Simulation summary

Crystal & Symmetry & Case & Theory & Remark & Result & measured \\
\hline
Bi$_2$S$_3$ & Pccn, orthorhombic & biaxially strained by +1.6% in the (001) plane & hybrid DFT (HSE06) & - & computed lowest direct band-gap energy E$_{dir}$ 2.526 eV & Bi2S3 (Pnma): smallest direct gap = 1.7 eV (electrodeposited film) \\
ScAlO3 & P21/m & - & DFT (PBEsol) & - & softest optical mode frequency at q = 0 (negative if unstable) 121.7 cm-1; average electronic part of the relative permittivity 3.567; directionally averaged long-wavelength refractive index 1.889 & - \\
Sn$_2$ZrTe$_6$ & P-3m1, trigonal & - & rev-vdW-DF2 & doubtful: two programs disagree under rev-vdW-DF2 & mean density of states in a window of roughly ±0.2 eV centred on E$_F$ 0.534 states/eV per atom & - \\
C$_{10}$H$_2$CuF$_{12}$O$_4$ & P-1, triclinic & 3 GPa & optB86b-vdW & - & maximum spin magnetic moment on a single atom 0.564 Bohr magnetons & - \\
Al$_5$Ni$_2$Hf & I4/mmm, tetragonal & biaxially strained by -4.5% in the (001) plane & r²SCAN+rVV10 & - & mean density of states in a window of roughly ±0.2 eV centred on E$_F$ 0.254 states/eV per atom; strain energy per atom 53.32 meV/atom; half-trace of the in-plane stress tensor (compression negative) -14.41 GPa & - \\
MnFe$_4$AgSe$_8$ & F-43m, cubic & - & PBEsol+DMFT & not the ground state & computed bandgap 0.0 eV & - \\
Al$_2$Sr$_3$O$_6$ & I4/mmm, tetragonal & biaxially strained by +2.4% in the (100) plane & DFT-LDA & - & conduction-band effective mass 0.51 m₀ & - \\
PbCoGdSi$_2$ & Aem2, orthorhombic & - & PBEsol+U & - & mean density of states in a window of roughly ±0.2 eV centred on E$_F$ 0.409 states/eV per atom; spin polarization near the Fermi level 1.60 %; maximum spin magnetic moment on a single atom 6.906 Bohr magnetons & - \\